{"formula": "hexagonal GaN", "case": "Fe_Ga-S_N associate, charge +1, spin 5/2, about C3v symmetry, nucleus: Ga with 4 N at 1.94 to 1.98 Å, 4.77 Å from the atom with the most spin", "xc": "r2SCAN on HSE06 geometries", "⁶⁹Ga quadrupole coupling constant [MHz]": 8.12, "atomic spin population (Voronoi partitioning) [electrons]": 0.005}